{"compound": "Si replacing Ti in the TiN(001) / a-HfO₂ / TiN(001) stack", "system": "in the electrode's outer plane at interface 1, at a site bonded to 5 N + 1 O, 8.6×10¹³ per cm²", "method": "HSE06", "remark": "one site in one model", "silicon Bader charge [e]": 3.08}